Computed values

GGA-PBEsol predicts that the (11-20) surface of LuThAl6 (P-6m2) (12.6 Å film) has a DOS within ~0.2 eV of E_F of 0.481 states/eV per atom. vdW-DF gives P at the O position (PO) (site 2 of 4) in monoclinic LaYNb2O8 (C2) (dopant: P, 12.5%) a net spin magnetic moment per cell of 1 μ_B and a largest local spin magnetic moment μ_spin of 0.537 μ_B. Experimentally, NiSi (Pnma) has a work function of 4.82 eV. vdW-DF-C09 gives the (100) facet of MnP-type nickel monosilicide (Pnma) (5.2 Å thick film) a workfunction of 4.9 eV. GGA-PBEsol gives the (100) facet of monoclinic NiCu (C2/m) (4.0 Å thick film) a workfunction of 5.1 eV. GGA-PBEsol gives the (11-20) facet of hexagonal Y2In (P6_3/mmc) (8.0 Å thick film) a specific surface energy of 1.1 J m⁻². r²SCAN predicts that HfZr5N6 (C2/m) has a DOS within ~0.4 eV of E_F of 0.308 states/eV per atom. GGA-PBEsol predicts that Fe substituting for V in rutile VO2 (P42/mnm) (under +1.6% of biaxial strain in the (001) plane, 1 in 8) (remark: doubtful) has a lattice constant a of 4.612 angstrom, a c lattice constant of 2.733 angstrom, a mean distance between the dopant and its 6 nearest neighbours of 1.914 angstrom and a change in average atomic volume of -1.526 %. r²SCAN predicts that the (010) facet of orthorhombic ordered W0.5Mo0.5 (Cmmm) (11.1 Å thick film) has a workfunction of 4.7 eV. GGA-PBEsol predicts that a film, in (110) orientation, of cadmium selenide (CdSe) (thickness ≈ 8 Å, Te substituted for the outermost Se) (remark: doubtful) has a DOS within ~0.2 eV of E_F of 0.254 states/eV per atom. GGA-PBE gives the (010) facet of orthorhombic Ta2NbP3 (Amm2) (9.9 Å thick film) (remark: doubtful: the cells may differ in a second way, such as a distortion that only some of them made, so their differences needn't come from the stated change) a workfunction of 4.0 eV. DFT-LDA gives C substituting for N (site 4 of 4) in InB5N6 (Cm) (16.7% C) a net spin magnetic moment per cell of 0.901 μ_B and a largest local spin magnetic moment μ_spin of 0.499 μ_B. GGA-PBEsol gives the (010) facet of orthorhombic TiNbSi4 (Amm2) (7.0 Å thick film) a workfunction of 4.6 eV.